DFT results

Q: What does HSE12s give for Ni8In2P [P4/mmm, tetragonal]?
A: The density of states within about 0.4 eV of the Fermi energy is 0.361 states/eV per atom.

Task: estimate the r2SCAN+SOC result for a neutral indium-site vacancy (next to 1 Au, 3 Pd and 6 Sn) in PdAu3In3Sn3 [P3m1, trigonal] (30-atom supercell) (remark: doubtful).
Answer: density of states within about 0.4 eV of the Fermi energy 0.361 states/eV per atom

Task: estimate the r2SCAN result for a neutral Ti-on-Rh antisite (site 2 of 3) in ScTi4Rh5 [P4/mmm] (40-atom cell).
Answer: density of states within about 0.4 eV of the Fermi energy 0.914 states/eV per atom

Task: estimate the PBEsol result for SrMgCu2Si2 [P-3m1, trigonal].
Answer: density of states within about 0.4 eV of the Fermi energy 0.396 states/eV per atom